BO* on W(110); rev-vdW-DF2; d(B_ads–W_surf), shortest: 2.11 Å; d(O_ads–W_surf), shortest: 2.24 Å; B–O bond length in the adsorbate: 1.34 Å